{"compound": "Sc₆Zn₅In", "space_group": "Immm", "method": "r2SCAN", "net magnetization [Bohr magnetons per atom]": 0.00}
{"compound": "Sr₂Co(CO₃)F₅", "space_group": "P2₁/c", "method": "r2SCAN+U", "net magnetization [Bohr magnetons per atom]": 0.00}
{"compound": "GdPd₂Au₃", "space_group": "Imm2", "method": "r2SCAN", "net magnetization [Bohr magnetons per atom]": 1.18}
{"compound": "Na₂SrIrO₄", "space_group": "I-4m2", "method": "r2SCAN", "net magnetization [Bohr magnetons per atom]": 0.00}
{"compound": "Pa(BH4)3", "space_group": "Fm-3c", "method": "r2SCAN", "net magnetization [Bohr magnetons per atom]": 0.12}
{"compound": "Co₂NiIr₂", "space_group": "P-1", "method": "r2SCAN", "net magnetization [Bohr magnetons per atom]": 1.09}
{"compound": "YNi₅As₂", "space_group": "Immm", "method": "r2SCAN", "net magnetization [Bohr magnetons per atom]": 0.19}
{"compound": "LiRuF₅", "space_group": "C2/c", "method": "r2SCAN", "net magnetization [Bohr magnetons per atom]": 0.00}